Calculated properties

## zinc orthostannate (No. 121)
vdW-DF results
formation energy from the elements: -1.58 eV/atom